Q: What does r²SCAN on r²SCAN+rVV10 geometries give for intact adsorbed MeOH on pristine surface of amorphous HfO2 (coverage = 0.84/nm2) (remark: one small patch, and a learned potential made the glass; at best metastable, as a reacted form is lower)?
A: The shift of the vacuum level by the adsorbate (relative to the adsorbate-free surface) is -0.51 eV.